Calculated properties

At the PET-OMat-S (machine-learned potential) level, Pd substituting for Si in Cr3Si (trichromium silicide) in Pm-3n, no. 223 (1-in-8 replacement) shows a substitution energy of 2.4 eV.